We ran hybrid DFT (HSE06) on Co2IrSi3 (space group P4/mmm) and found that its bulk modulus is 266 GPa.